HSE06 run on sinoite (Si2N2O), hydrogen–aluminum defect pair (H_i–Al_Si), energetically preferred configuration in each charge state (remark: the supercell may bias an open shell's anisotropy; a charge isn't stable at this strain; not checked against measurements) finished: transition level above the valence band top at +2% biaxial strain in the (001) plane (+1/0) = -0.015 eV
HSE06 run on alpha-Al2O3 (R-3c, #167), zirconium–fluorine defect pair (Zr_Al–F_O), energetically preferred configuration in each charge state (remark: the spin is unsure; the supercell may bias an open shell's anisotropy; a charge isn't stable at this strain; not checked against measurements) finished: transition level above the valence band top at +2% biaxial strain in the (001) plane (0/-1) = 6.087 eV
HSE06 run on AlN, titanium–silicon defect pair (Ti_Al–Si_Al), energetically preferred configuration in each charge state (remark: a charge isn't stable at this strain; not checked against measurements) finished: transition level above the valence band top at +2% biaxial strain in the (001) plane (0/-1) = 5.251 eV